Calculated properties

According to r²SCAN+rVV10//rev-vdW-DF2, adsorbed atomic O on Al-terminated RuAl(100) (remark: the same calculation in rev-vdW-DF2 missed its lab check) has a formation energy (against H2O(g) and H2(g)) of -0.95 eV.

According to r²SCAN + Boltzmann transport with a constant mean free path, the Mg-Ti-Ni compound Mg3TiNi2 (No. 227) (r2SCAN-relaxed structure) (remark: not checked against measurements) has a transverse orbital magnetoresistance Δρ/ρ (averaged over three axes, with field times mean free path at 100 T nm) of 1.5 %, a transverse orbital magnetoresistance Δρ/ρ (averaged over three axes, with field times mean free path at 1000 T nm) of 42 %, a longitudinal orbital magnetoresistance Δρ/ρ (averaged over three axes, with field times mean free path at 100 T nm) of 0.67 % and a longitudinal orbital magnetoresistance Δρ/ρ (averaged over three axes, with field times mean free path at 1000 T nm) of 18 %.

At the HSE06-D3(BJ)//r²SCAN+rVV10 with a ωB97M-V cluster correction level, the etch step (*Si)SiF3 → *SiF + SiF2(g) (SiF2 leaving; once the site has reacted with 2 F2) on Si(110):F (1 F per top Si) (A_cell = 1.25 nm²) (remark: r2SCAN+rVV10 missed its lab check on barriers) shows an activation barrier of 1.52 eV.

According to RPA@PBEsol//r²SCAN+rVV10, the reaction HCl(g) → HCl(surface, split or whole) on surface of amorphous Al2O3, initially clean, with HCl adsorbed at an areal density of 0.9 nm⁻² (1.11 nm² slab cell) (remark: not checked against measurements; a rebuilt layer, which a real surface needn't reach; one patch of a glass that a learned potential made) has a mean reaction energy (from zero up to this coverage) of -2.36 eV.